Be-substituted m-phase HfO2 (P21/c) with a Be cation fraction of 6.25% and a compensating O-vacancy fraction of 3.12%, zero external stress, random alloy modelled by one Hf30Be2O62 SQS; DFT (r2SCAN) (remark: not checked against measurements); short lattice constant of the pseudocubic cell: 5.126 angstrom; intermediate pseudocubic lattice parameter: 5.145 angstrom; longest pseudocubic axis: 5.314 angstrom
gaseous CuF(dmap), name: (1-dimethylamino-2-propoxo)fluorocopper; ωB97X-D3(BJ); stockholder (Hirshfeld) charge on Cu: 0.62 e; stockholder (Hirshfeld) charge on F: -0.47 e; Hirshfeld charge on the 1-dimethylamino-2-propoxo ligand: -0.15 e; Hirshfeld spin population on the Cu atom: 0.70; Hirshfeld spin population on the F atom: 0.05; Hirshfeld spin population on the 1-dimethylamino-2-propoxo ligand: 0.25